We ran r2SCAN on r2SCAN+rVV10 geometries on a C atom (in a molecule with no bond to the surface; bonded to H and 2 N; C-N 1.32 to 1.35 Å) of intact adsorbed 1,2,4-triazole on Si(100)(2×1) with 0.5 ML OH and 0.5 ML H paired on each dimer, with OH confined to one side of the row (coverage 0.85 × 10¹⁴ cm⁻²) (remark: the surface is metastable, as it has a lower form) and found that its C Bader charge (ground state) is 1.09 e, its q_Bader(C) with the core hole (hole charge included) is -0.20 e and its core-hole-induced increase in the adsorbate's Bader electron count (overestimates CT) is 0.09.